orthorhombic Ga2ScN3 (Imm2)
functional: PET-OMat-S (machine-learned potential)
heat of formation: -0.84 eV/atom

orthorhombic NbLuO4 (Cmc21)
functional: DFT (LDA)
heat of formation: -3.32 eV/atom

tetragonal RhNb2Ta3 (P4/mmm)
functional: DFT-PBEsol
heat of formation: -0.19 eV/atom

hexagonal AlRhTi (P63/mmc)
functional: DFT-HSE06
heat of formation: -0.91 eV/atom

orthorhombic VCu2BaS4 (I222)
functional: DFT-PBEsol
heat of formation: -0.90 eV/atom

orthorhombic SnHgAg2Se2Te2 (Fmm2)
functional: DFT-HSE06
remark: doubtful: it includes the strain energy of another functional's geometry
heat of formation: -0.28 eV/atom

trigonal Cd6SSe5 (P3m1)
functional: PET-OMat-S (machine-learned potential)
heat of formation: -0.62 eV/atom

ZrTiCuIn (P4mm)
functional: MACE-MPA-0 (machine-learned potential)
heat of formation: -0.16 eV/atom

tetragonal WMo2B2 (P4/mbm)
functional: revTPSS
heat of formation: -0.42 eV/atom

hexagonal Al3IrHf3Si2 (P-62m)
functional: SCAN+rVV10
heat of formation: -0.79 eV/atom

cubic Ru2ZrSc (Fm-3m)
functional: SG4
heat of formation: -0.60 eV/atom

Ca5SeS3Te (Cm)
functional: DFT-r2SCAN
heat of formation: -2.29 eV/atom

rhombohedral Bi2Na3Rb2Cs (R-3m)
functional: DFT-r2SCAN
heat of formation: -0.47 eV/atom

monoclinic CsC2O2 (C2/m)
functional: DFT (LDA)
heat of formation: -1.16 eV/atom

tetragonal Zn2Ru2YC (P4/mmm)
functional: DFT-r2SCAN
heat of formation: -0.35 eV/atom

tetragonal SnCu2BeTe4 (I-4)
functional: DFT-PBEsol
heat of formation: -0.16 eV/atom

hexagonal Ba2Zn2SiPb (P-6m2)
functional: DFT-PBEsol
heat of formation: -0.37 eV/atom

NaAlTe2 (C2)
functional: rSCAN
remark: doubtful: it includes the strain energy of another functional's geometry
heat of formation: -0.79 eV/atom

monoclinic In4Se3S (Pm)
functional: MS-B86bl
remark: doubtful: it includes the strain energy of another functional's geometry
heat of formation: -0.47 eV/atom

monoclinic C2H3AuClN (P21/m)
functional: r2SCAN+D3(BJ)
heat of formation: -0.11 eV/atom

monoclinic Ni2CuPt3Nb6 (C2/m)
functional: vdW-DF2
heat of formation: -0.36 eV/atom

tetragonal CuSrPF (P4/nmm)
functional: DFT-r2SCAN
heat of formation: -1.98 eV/atom

Hg5Se4Te (R3m)
functional: PET-OMat-S (machine-learned potential)
heat of formation: -0.18 eV/atom

Bi4P2Se3S (Cm)
functional: DFT-r2SCAN
heat of formation: -0.24 eV/atom